Q: What does HSE06+D3(BJ) give for a two-dimensional (2D) nanosheet of titanium dichloride (TiCl2) (space group R3m) (number of layers: 2)?
A: The theoretical band gap is 1.36 eV.

Task: estimate the r2SCAN+SOC result for neutral Sn on the Pd site in YPd2Sn (space group P63/mmc) (32 atoms per supercell).
Answer: density of states within about 0.4 eV of the Fermi level 0.458 states/eV per atom

Q: What does r2SCAN+SOC give for a (101)-oriented surface of ordered ScIn0.8Ga0.2 (space group P4/mmm) (t_film = 9.4 Å) (remark: doubtful: it includes the strain energy of another functional's geometry)?
A: The surface energy is 1.38 J/m².

Task: estimate the GGA-PBEsol result for a (10-10)-oriented surface of MgHfSn2 (space group R-3m) (t_film = 8.6 Å).
Answer: density of states within about 0.2 eV of the Fermi level 0.484 states/eV per atom